Simulation summary

With HSE06, we obtain for Ni incorporated on the B sublattice in c-BN (charge 0, spin 3/2, about Td symmetry, nucleus: B with 4 N at 1.56 to 1.57 Å, 4.44 Å from the atom with the most spin, mean of 12 alike) (remark: in a test radical the isotropic part was over 25% off the all-electron value) an a_iso(¹¹B) of -0.22 MHz and an A_dip(¹¹B) (A∥ = A_iso + 2A_dip) of 0.30 MHz.